{"formula": "NiPd", "sg": "R-3m", "xc": "MACE-MPA-0 (machine-learned potential)", "atomic volume [Å^3/atom]": 13}